First-principles data

## InGaZnO$_4$ in the amorphous phase, O atom (bonded to 3 In and 1 Zn; 2.65 Å from the defect) at interstitial H (charge +1; as a hydroxyl; nearest metals Zn at 2.2 Å, In at 2.5 Å, In at 2.6 Å, Ga at 2.6 Å and In at 2.7 Å)
r2SCAN meta-GGA results
remark: not checked against measurements; a learned potential made the glass; without the cell's charged background, about 0.2 eV higher per unit of positive charge; with the core hole its sign may differ
initial-state O 1s binding-energy shift (relative to its element's mean in the defect-free film): -0.13 eV
initial-state O 1s binding-energy shift (relative to the same atom without the defect): 0.15 eV

## gaseous GeCl3(NH2), name: aminotrichlorogermane
ωB97M-V//ωB97X-D3(BJ) results
N 2p share of the orbital emptied by vertical ionization: 80 %
Cl 3p share of the orbital emptied by vertical ionization: 16 %
root-mean-square radius of the orbital emptied by vertical ionization: 1.6 Å

## gaseous PH(SiH3)⁻, singlet, anion of: hydrido(silyl)phosphorus
ωB97X-D3(BJ) results
Hirshfeld charge on the P atom: -0.59 e
Hirshfeld charge on the lone H on the central P: -0.06 e
Hirshfeld charge on the silyl ligand: -0.34 e

## amorphous In-Zn oxide (In:Zn = 1:3), O atom (neighbours Zn at 1.91 Å (which has 3 O), Zn at 1.97 Å (4 O), Zn at 1.99 Å (4 O), In at 2.42 Å (6 O); 2.49 Å from the defect) at an O vacancy holding two H (charge +1; as two H on metals; the missing O was bonded to 2 In and 2 Zn; nearest metals Zn at 1.8 Å, Zn at 2.4 Å, In at 2.5 Å, In at 2.6 Å and Zn at 2.7 Å)
r2SCAN meta-GGA results
remark: a learned potential made the glass; the structure isn't a minimum in HSE06; this form is never the stable one in HSE06
isotropic ¹⁷O hyperfine coupling: -27.0 MHz
principal ¹⁷O hyperfine value (smallest in size): -2.6 MHz
principal ¹⁷O hyperfine value (middle in size): -2.8 MHz
principal ¹⁷O hyperfine value (largest in size): -75.7 MHz

## the gas-phase reaction MoF2(OH)3 → MoF2(OH)2 + OH
r2SCAN-D4//PBE0-D3(BJ) results
remark: not checked against measurements
bond dissociation enthalpy at 298 K: 358.8 kJ/mol

## wurtzite ZnO (P63mc), Ga on Zn's site next to a vacancy of Zn, charge 0, spin 1/2, about C1 symmetry, nucleus: Zn with 4 O at 1.97 to 1.98 Å, 3.55 Å from the atom with the most spin
DD-PBE0 on HSE06 geometries results
quadrupole coupling eQVzz/h of ⁶⁷Zn: -1.13 MHz
net spin on the atom (in its Voronoi cell): -0.001 electrons

## the gas-phase ion-pair formation e⁻ + Fe(CO)3(OH2) → Fe(CO)2(OH2)⁻ (as loosely held pieces) + CO⁺ + e⁻
B2GP-PLYP-D3(BJ)//ωB97X-D3(BJ) results
remark: not checked against measurements; spin-contaminated; a ground state's spin is unsure
thermochemical threshold energy at 0 K: 15.13 eV

## zinc-blende AlAs (F-43m), Hf on Al's site, charge +1, no free-carrier scattering, 1e20 defects/cm³
r2SCAN + T-matrix and Boltzmann transport results
remark: this method missed its lab check on dopants that give free carriers; the defect's scattering is probably a little low
reduction of the lattice thermal conductivity at 300 K: 72 %
added thermal resistivity at 300 K: 26 m K/kW

## NiSi (Pnma), F$_\text{i}$, another low site, F takes a site of Si and pushes that atom out, F next to 1 Si and 2 Ni, host Si displaced off the lattice sites, 0.64 Å from the nearest ideal Si site
r2SCAN+rVV10 on rescaled r2SCAN geometries results
remark: not checked against measurements
relative energy (above r2SCAN's most stable site, which has F next to 1 Si and 2 Ni, host Si displaced off the lattice sites; without zero-point energy): 0.14 eV

## a-ZrO$_2$ film with TiN(001) top and bottom electrodes and 5.2 × 10¹⁴ extra O atoms/cm², int. 2
r2SCAN meta-GGA results
remark: one small model of the interface
areal density of N-Zr bonds from electrode to oxide: 1.7 per nm²
mean length of N-Zr bonds from electrode to oxide: 2.74 Å
areal density of Ti-O bonds from electrode to oxide: 12.9 per nm²
mean length of Ti-O bonds from electrode to oxide: 1.90 Å

## Ca$_4$Rh$_3$H$_{12}$ (Im$\bar{3}$m), DFT-r2SCAN optimised crystal structure
PBEsol + Boltzmann transport with a constant mean free path results
remark: not checked against measurements
transverse orbital magnetoresistance Δρ/ρ (averaged over three axes, with field times mean free path at 100 T nm): 1.4 %
transverse orbital magnetoresistance Δρ/ρ (averaged over three axes, with field times mean free path at 1000 T nm): 30 %
longitudinal orbital magnetoresistance Δρ/ρ (averaged over three axes, with field times mean free path at 100 T nm): 0.12 %
longitudinal orbital magnetoresistance Δρ/ρ (averaged over three axes, with field times mean free path at 1000 T nm): 0.96 %

## the gas-phase ligand exchange AlF3 + AlH3 → AlHF2 + AlH2F
r2SCAN-D4//ωB97X-D3(BJ) results
remark: not checked against measurements
reaction enthalpy at 298 K: -21.8 kJ/mol